AlMoNb2C2 (P3m1), neutral Al vacancy (VAl) (next to 6 Al, 3 Mo and 3 Nb), 48-atom simulation cell by r2SCAN => electronic DOS in a window of about ±0.4 eV centered on the Fermi energy 0.403 states/eV per atom
Sr2Pt4Ga3As (C222), neutral Ga vacancy (4-fold site), 30-atom cell by HSE06 => electronic DOS in a window of about ±0.4 eV centered on the Fermi energy 0.291 states/eV per atom
BiIn2Ag9 (P4/mmm), neutral In vacancy (VIn), 24-atom simulation cell by r2SCAN => electronic DOS in a window of about ±0.4 eV centered on the Fermi energy 0.291 states/eV per atom
V5Ba5O14 (P-3m1) by PBEsol => electronic DOS in a window of about ±0.4 eV centered on the Fermi energy 0.389 states/eV per atom, spin polarization near the Fermi level 50.92 %, largest single-site spin moment (m_max) 1.379 Bohr magnetons
CoPdNi10 (Imm2), neutral Pd-on-Ni antisite (site 2 of 7), 36-atom cell by r2SCAN => electronic DOS in a window of about ±0.4 eV centered on the Fermi energy 1.268 states/eV per atom, spin polarization near the Fermi level -76.62 %, net spin magnetic moment per cell 28.17 Bohr magnetons, largest single-site spin moment (m_max) 2.056 Bohr magnetons
HfRhCuAl (F-43m), Nb substituting for Hf, 1 in 8 by HSE06 => electronic DOS in a window of about ±0.4 eV centered on the Fermi energy 0.452 states/eV per atom
Hf4C2SbTe (P-6m2), substitutional Si on the C site (SiC), sublattice concentration 1/8 by optPBE-vdW => electronic DOS in a window of about ±0.4 eV centered on the Fermi energy 0.363 states/eV per atom
Ca5Pd2 (P-1) by MS-PBEl => electronic DOS in a window of about ±0.4 eV centered on the Fermi energy 0.577 states/eV per atom
MoW2Ta (Imm2) by r2SCAN => electronic DOS in a window of about ±0.4 eV centered on the Fermi energy 0.397 states/eV per atom
Mo7Ta (R-3m), substitutional W on the Mo site (WMo) (site 2 of 4), sublattice concentration 1/28 by vdW-DF-cx => electronic DOS in a window of about ±0.4 eV centered on the Fermi energy 0.540 states/eV per atom
beta-Mn-type Al2Mo3C by HSE06 => electronic DOS in a window of about ±0.4 eV centered on the Fermi energy 0.490 states/eV per atom
SnTa3 (P4/mmm) by HSE06 => electronic DOS in a window of about ±0.4 eV centered on the Fermi energy 0.565 states/eV per atom
Ti4N3 (I4/mmm), neutral Ti vacancy (VTi) (5-fold site), 35-atom simulation cell by HSE12 => electronic DOS in a window of about ±0.4 eV centered on the Fermi energy 0.381 states/eV per atom
Ru4Cu3O12 (Im-3), P substituting for O, 1 in 24 by HISS+SOC => electronic DOS in a window of about ±0.4 eV centered on the Fermi energy 0.122 states/eV per atom
Cu4ScY5 (P4/mmm), neutral antisite Sc on the Cu sublattice (ScCu) (site 1 of 2), 40-atom simulation cell by r2SCAN+SOC => electronic DOS in a window of about ±0.4 eV centered on the Fermi energy 0.945 states/eV per atom
TaRuB (Pmma) by SOGGA11 => electronic DOS in a window of about ±0.4 eV centered on the Fermi energy 0.506 states/eV per atom
Pd7Ta (C2/m), substitutional Ag on the Pd site (AgPd) (next to 8 Pd and 4 Ta), sublattice concentration 1/28 by PBEsol => electronic DOS in a window of about ±0.4 eV centered on the Fermi energy 0.562 states/eV per atom
ZnPdSrGe2 (I-4m2), neutral interstitial He atom (He_i), 25-atom simulation cell by PBEsol => electronic DOS in a window of about ±0.4 eV centered on the Fermi energy 0.324 states/eV per atom
SnNi2Se3 (P-3m1) by GAM => electronic DOS in a window of about ±0.4 eV centered on the Fermi energy 0.597 states/eV per atom
GaNi5Se8 (I-4m2), neutral Ni vacancy (VNi) (6-fold site), 28-atom simulation cell by PBEsol => electronic DOS in a window of about ±0.4 eV centered on the Fermi energy 0.641 states/eV per atom
Ga2PtHf2 (C2/m), substitutional Y on the Hf site (YHf) (10-fold site), sublattice concentration 1/12 by SOGGA11 => electronic DOS in a window of about ±0.4 eV centered on the Fermi energy 0.588 states/eV per atom
MgCu2 (P63/mmc), Mn substituting for Mg, 1 in 12 by r2SCAN => electronic DOS in a window of about ±0.4 eV centered on the Fermi energy 0.370 states/eV per atom, spin polarization near the Fermi level -4.20 %, net spin magnetic moment per cell 4.553 Bohr magnetons, largest single-site spin moment (m_max) 4.342 Bohr magnetons
SnAg4Ba2Ge3 (Amm2) by PBEsol => electronic DOS in a window of about ±0.4 eV centered on the Fermi energy 0.372 states/eV per atom, arithmetic mean of the Voigt and Reuss shear moduli 33.34 GPa, Young's modulus E in the Hill approximation 85.57 GPa, maximum zone-centre vibrational frequency of the computational cell 209.1 cm^-1, E_mix (ref. BaAg2Sn2 and BaAg2Ge2, both I4/mmm) -0.951 meV atom⁻¹, Poisson's ratio from the Hill-averaged bulk and shear moduli 0.283
TiAl3-type InPd3 by MS-PBEl (remark: doubtful: the average over energy may be far from the value at the Fermi level itself, and can even change the other way) => electronic DOS in a window of about ±0.4 eV centered on the Fermi energy 0.628 states/eV per atom